DFT results

formula, system, method, remark, result
the reaction CCCHO* → CHCC* + O* on Mo(111), -, r²SCAN+rVV10//rev-vdW-DF2, the same calculation in rev-vdW-DF2 missed its lab check, transition-state energy relative to the adsorbed reactant 0.55 eV
BH2N(C(CH3)(NCH3))(CH3)* → Me-amd* + BH2* on the Ru(10-11) surface, "Me-amd: N,N'-dimethylacetamidinate", r²SCAN+rVV10//rev-vdW-DF2, the same calculation in rev-vdW-DF2 missed its lab check, transition-state energy relative to the adsorbed reactant 1.16 eV; energy of the activated complex relative to the reactant in the gas phase -3.16 eV
the reaction BHOC(CF3)(CHC(CF3)(O))* → BOC(CF3)(CHC(CF3)(O))* + H* on Rh(111), -, RPBE//rev-vdW-DF2, -, transition-state energy relative to the adsorbed reactant 0.02 eV
reaction Ir(Me-amd)(CO)2* → Ir(CO)2* + Me-amd* on Ir(111), "Me-amd: N,N'-dimethylacetamidinate", r²SCAN+rVV10//rev-vdW-DF2, the same calculation in rev-vdW-DF2 missed its lab check; DFT didn't follow the whole path, transition-state energy relative to the adsorbed reactant 0.24 eV; energy of the activated complex relative to the reactant in the gas phase -3.71 eV